CaCdBe6S8 (space group P-42m, #111)
functional: PBE
average electron effective mass: 0.58 m_0

ordered Sc0.5In0.5N (space group P4/mmm, #123), +3.6% [110] uniaxial strain
functional: PBEsol
softest optical mode frequency at q = 0 (negative if unstable): -60.20 cm⁻¹

Ba2SrHf3O9 (space group Cmmm, #65)
functional: PBEsol
density: 8.065 g cm⁻³
mean NN distance: 2.240 Å
lattice parameter a: 5.873 Å
lattice parameter b: 17.60 Å
lattice parameter c: 4.150 Å
⟨d_NN⟩ (Hf site, 6-fold coordination): 2.075 Å

monoclinic Li2ZrO3 (space group C2/c), -1.5% biaxial strain in the (001) plane
functional: rigid-ion Morse (force field)
E_strain: 3.134 meV per atom
mean in-plane stress (negative in compression): -3.428 GPa

RuCoIr2Si8 (space group P2/m, #10), ε = +3% along [010], all other strain components zero
functional: vdW-DF-cx
electronic DOS in a window of about ±0.4 eV centered on the Fermi energy: 0.462 states/eV per atom

ZnSiN2 (space group P3m1, #156)
functional: r2SCAN
orientationally averaged effective hole mass (harmonic average): 0.673 m_0

Al2NP (space group P3m1, #156), under an applied pressure of 5 GPa
functional: LDA
relative change in volume ΔV/V_0: -3.721 %

CsSnI2Br perovskite (space group P4/mmm, #123), -1.5% [100] uniaxial strain
functional: PET-MAD-S 1.6 (machine-learned potential)
mean atomic volume: 45 A^3/atom